Computed values

According to PBE0, W2SrBaO8 (I-4) has a calculated band gap of 6.78 eV.

According to PBEsol+D3, KF2 (R-3m) has a calculated band gap of 1.58 eV.

At the HSE03 level, TiNH (F-43m) (applied [001]–[110] shear of +1.5%) shows a calculated band gap of 1.07 eV.

At the RS-DDH level, Ga2SrO4 (Pnma) (at the lattice parameters of SrAl2O4) shows a calculated band gap of 6.40 eV. In experiments on unstrained Ga2SrO4 (phase not stated), the optical gap is 4.7 eV (optical absorption).

At the HSE level, ZnLuAsO (R-3m) shows a calculated band gap of 1.10 eV.

According to PBEsol0, LaYO4 (P1) (+4.5% biaxial strain in the (010) plane, other dimensions held) has a calculated band gap of 5.02 eV.

At the HSEsol level, PtPdLa2 (Amm2) shows a calculated band gap of 0.00 eV.

According to DSH, Zn5S3Te2 (C2) (+1.5% uniaxial strain along [010]) has a calculated band gap of 2.84 eV.